Calculated properties

Formula; Symmetry; Case; Theory; Remark; Result
zirconium cobalt bismuth antimonide Zr4Co4BiSb3; P-43m, No. 215; -; GGA-PBEsol; -; volume 18.4 Å³ per atom
L10 PtMn; -; -; PET-OMat-S (machine-learned potential); "not the ground state; without LO-TO splitting"; top optical phonon 208 cm⁻¹
ordered Hf0.5Ti0.5O2; P2_1/m, No. 11; (010)-plane biaxial strain: +2.4%; GGA-PBE; doubtful; hole mass (harmonic mean over directions) 3.156 m_e
lead aluminum hafnium oxide PbAl2HfO6; R32, No. 155; -; r²SCAN; -; "lattice constant a 5.284 Å; lattice constant c 12.90 Å; density 8.555 g/cm³; mean distance to the nearest neighbour 1.968 Å"
TaAs; P-6m2; -; GGA-PBEsol; -; "density of states within about 0.2 eV of the Fermi level 0.151 states/eV per atom; mean Fermi velocity 3.844 10⁵ m/s"
HfNBr; -; nanosheet; PBE0@PBE; -; calculated smallest direct gap 3.980 eV
ordered Sn0.125Si0.875C; P3m1, No. 156; uniaxial [11-20] strain of +1.5%; SevenNet-l3i5 (machine-learned potential); -; "energy relative to the unstrained cell 2.388 meV/atom; uniaxial stress, positive in tension 4.569 GPa"
ordered SnS0.4Se1.6; P-3m1, No. 164; -; PBE+D3(BJ); -; energy of formation -0.40 eV per atom
scandium aluminum oxide ScAlO3; Pm-3m, No. 221; -; LDA; -; mean electron mass 0.59 electron masses
ordered Mg0.5Cd0.5S; R-3m, No. 166; -; PBE+D3(BJ); -; volume 18.5 Å³ per atom
ordered PdSe0.75S1.25; R3, No. 146; (0001)-plane biaxial strain: +1.6%; GGA-PBE; -; volume 19.2 Å³ per atom
Zn2Pb3SeTe4; C2/m, No. 12; -; GGA-PBEsol; -; volume 29.9 Å³ per atom